First-principles data

Within rSCAN, TlVF8 (No. 38) (remark: doubtful) is found to have a mh* (harmonic average over directions) of 0.901 m_0.
Within PBEsol, GeTeF6 (No. 148) (5 GPa) is found to have a mh* (harmonic average over directions) of 0.493 m_0.
Within HSE06, CaTl2Se2O8 (No. 166) is found to have a theoretical Eg^dir of 5.633 eV.
Within GW (G0W0 from r2SCAN), orthorhombic BaCu2Se2 is found to have an absorption edge at α = 10 μm⁻¹ of 2.178 eV, an optical reflectivity at a wavelength of 589 nm of 30.23 %, a RI at 589 nm of 3.387, an imaginary part of the refractive index at 589 nm of 0.416, a RI at 193 nm of 2.440 and an imaginary part of the refractive index at 193 nm of 1.769.
Within HSE06+D3, GeH3Cl (No. 36) (3 GPa) is found to have a theoretical bandgap of 5.93 eV.
C18H14O2Se2 (P-1) was studied in rVV10 (remark: doubtful), where its mh* (harmonic average over directions) equals 1.478 m_0.
Within PBEsol, VPdS2 (No. 187) (remark: without LO-TO splitting) is found to have a top zone-centre optical mode of 541 cm^-1.
Within HSE06, MgCd5Se6 (No. 189) is found to have a theoretical Eg^dir of 1.455 eV.
ScPd5Al4 (No. 123) was studied in PBEsol, where its E_form equals -0.90 eV/atom.
NpAl3 (Pm-3m) (+4.5% uniaxial strain along [110], other dimensions held) was studied in SCAN+rVV10 (remark: not the ground state), where its net spin moment equals 1.06 μ_B/atom.
Y3PdZn2 (No. 123) (under uniaxial strain of -2.4% in the [001] direction) was studied in r2SCAN, where its density of states within about 0.2 eV of the Fermi energy equals 0.597 states/eV per atom, its E_strain equals 3.068 meV/atom and its uniaxial stress (+ tensile, − compressive) equals -1.796 GPa.
Within rVV10, HfNbMoS6 (No. 146) (remark: not the ground state) is found to have a density of states within about 0.2 eV of the Fermi energy of 0.562 states/eV per atom, an electron spin polarization in an energy window around EF of 5.43 % and a maximum atom-resolved spin moment of 1.056 μB.